formula, case, method, remark, s-like net spin within the atom's PAW radius [electrons], on-site p spin magnetisation within the PAW radius [electrons]
reduced-density amorphous InGaZnO4 (ρ = 4.75 g cm⁻³), "O atom (neighbours Ga at 1.85 Å (which has 4 O), Zn at 1.89 Å (3 O), In at 2.27 Å (4 O); 3.57 Å from the defect) at an O vacancy holding one H (charge 0; as H on metal; the missing O was bonded to 2 In and 1 Ga; nearest metals Ga at 1.7 Å, In at 2.7 Å, Zn at 3.3 Å, Ga at 3.3 Å and In at 3.4 Å)", HSE06 on r2SCAN geometries, a learned potential made the glass, 0.008, 0.055